At the DD-RSH-CAM level, the V(Ag) defect in BaAg₂SnSe₄ in I222, No. 23 shows a (−/0) CTL above the VBM of 0.03 eV and a (−/0) CTL below the CBM of 1.26 eV.